Simulation summary

r2SCAN+rVV10 run on polar orthorhombic (Pca21) ZrO2 with Tm on 18.8% of the cation sites and compensating vacancies on 4.69% of the O sites, stress-free, one quasi-random Zr26Tm6O61 cell (remark: not checked against measurements; the polar phase is strongly distorted) finished: a-axis lattice constant = 5.232 Å, lattice parameter b = 5.129 Å, c-axis length = 5.141 Å
DFT (PBEsol) run on Pca2₁ Hf₀.₅Zr₀.₅O₂ with 6.25% Ce on the cation sites, (111) film, equibiaxial strain +2%, one SQS realization, cell contents Hf₁₅Zr₁₅Ce₂O₆₄ (remark: not checked against measurements) finished: a-axis lattice constant = 5.304 Å, lattice parameter b = 5.107 Å, c-axis length = 5.118 Å
DFT (PBEsol) run on wurtzite Al0.75Sc0.25N with Ge on 12.5% of the cation sites and compensating vacancies on 4.17% of the cation sites, stress-free, one quasi-random Al28Sc12Ge6N48 cell (remark: not checked against measurements) finished: a-axis lattice constant = 3.242 Å, c-axis length = 4.994 Å
DFT (r2SCAN) run on Li-Ta co-doped wurtzite GaN with 12.5% Li and 12.5% Ta on the cation sites, stress-free, Ga₃₆Li₆Ta₆N₄₈ SQS supercell, one configuration (remark: not checked against measurements) finished: a-axis lattice constant = 3.254 Å, c-axis length = 5.107 Å
DFT (r2SCAN) run on polar orthorhombic (Pca21) Hf0.5Zr0.5O2 with Gd on 12.5% of the cation sites and Nb on 12.5% of the cation sites, stress-free, one quasi-random Hf12Zr12Gd4Nb4O64 cell (remark: not checked against measurements) finished: a-axis lattice constant = 5.299 Å, lattice parameter b = 5.085 Å, c-axis length = 5.113 Å
DFT (PBEsol) run on In-doped layered hexagonal AlN (16.7% of cation sites, layers held flat), epitaxial constraint: wurtzite-phase (0001), biaxial strain -1%, single quasirandom configuration, Al₄₀In₈N₄₈ (remark: not checked against measurements) finished: a-axis lattice constant = 3.147 Å, c-axis length = 4.751 Å
DFT (PBEsol) run on BaTiO₃ in its perovskite form, epitaxial (110) film, in-plane biaxial strain of +2%, monoclinic Cm, pseudocubic a ≤ b (remark: not checked against measurements) finished: a-axis lattice constant = 4.011 Å, b = 4.012 Å, cell length c = 4.070 Å, formula-unit volume = 65.47 Å^3, average inter-octahedral bond angle at the shared anions = 170.5 deg, max. cell-angle deviation from 90° = 1.7 deg
DFT (PBEsol) run on perovskite SrTiO3 with 6 Ba for Sr in 8 formula units, one quasi-random cell, stress-free, space group Cm, pseudocubic axes a ≤ b ≤ c (remark: not checked against measurements) finished: a-axis lattice constant = 3.962 Å, b = 3.967 Å, cell length c = 3.967 Å, formula-unit volume = 62.35 Å^3, average inter-octahedral bond angle at the shared anions = 173.1 deg, max. cell-angle deviation from 90° = 0.1 deg
DFT (r2SCAN) run on Na₅Sn₂ (R3̄m) finished: a-axis length of the hexagonal cell = 5.412 Å, c_hex = 22.235 Å
r2SCAN+rVV10 run on Y-doped layered hexagonal Al₀.₇₅Sc₀.₂₅N (8.33% of cation sites, layers held flat), epitaxial constraint: wurtzite-phase (0001), biaxial strain +2%, single quasirandom configuration, Al₃₂Sc₁₂Y₄N₄₈ (remark: not checked against measurements) finished: a-axis lattice constant = 3.349 Å, c-axis length = 4.470 Å
RPBE run on nickel hydride (NiH) (Fm3̄m) finished: cell parameter a = 3.754 Å; vs experiment: a = 3.725 Å (β, fcc)
DFT (LDA) run on Pb-doped Sr₂TiO₄ (Ruddlesden-Popper phase, 1 Sr replaced per 4 formula units), stress-free, space group Cm, the ideal Ruddlesden-Popper cell's axes a ≤ b (remark: not checked against measurements) finished: a-axis lattice constant = 3.837 Å, b = 3.841 Å, cell length c = 12.423 Å, formula-unit volume = 91.54 Å^3, average inter-octahedral bond angle at the shared anions = 178.0 deg, max. cell-angle deviation from 90° = 0.4 deg
DFT (r2SCAN) run on zinc-blende-type Al₀.₇₅Sc₀.₂₅N alloyed with Lu at a cation fraction of 12.5%, stress-free, Al₃₀Sc₁₂Lu₆N₄₈ SQS supercell, one configuration (remark: not checked against measurements) finished: a-axis lattice constant = 4.586 Å
DFT (LDA) run on anatase TiO2 with 4 interstitial H and 1 Ti vacancy in 16 formula units, lowest arrangement found, stress-free, space group P-4, the ideal anatase cell's axes a ≤ b (remark: not checked against measurements) finished: a-axis lattice constant = 3.734 Å, b = 3.734 Å, cell length c = 9.503 Å, formula-unit volume = 33.13 Å^3
DFT (LDA) run on Al₀.₆₇Sc₀.₃₃N with 12.5% cation-site Ti doping compensated by 4.17% cation-site vacancies in the layered-hexagonal (h-BN-type) phase, layers held planar, stress-free, Al₂₄Sc₁₆Ti₆N₄₈ SQS supercell, one configuration (remark: not checked against measurements) finished: a-axis lattice constant = 3.442 Å, c-axis length = 4.231 Å
r2SCAN+rVV10 run on wurtzite AlN with Sr on 12.5% of the cation sites and Sn on 12.5% of the cation sites, stress-free, one quasi-random Al36Sr6Sn6N48 cell (remark: not checked against measurements) finished: a-axis lattice constant = 3.258 Å, c-axis length = 5.210 Å